Simulation summary

SrLaCuBO5 (P4bm)
functional: r2SCAN
electronic density of states near the Fermi level (within about 0.4 eV): 0.096 states/eV per atom

rhombohedral strontium titanium trioxide (R3m), neutral vacancy on the O sublattice, 35-atom cell
functional: PBE
calculated largest eigenvalue gap in the neighborhood of the Fermi level: 2.165 eV
calculated E_LUMO − E_HOMO: 0.000 eV
experiment: undoped SrTiO3 (Pm-3m): band gap = 3.2 eV (298 K)

(100)-oriented orthorhombic FeBiI surface (Pmn21), 9.3 Å film
functional: PBE
electronic density of states near the Fermi level (within about 0.2 eV): 0.832 states/eV per atom
spin polarization near EF: -42.01 %
max. atomic spin moment ms: 2.618 μB

(010)-oriented monoclinic hafnium titanate surface (Pc), 9.8 Å film
functional: LDA
E_vac − E_CBM: 4.36 eV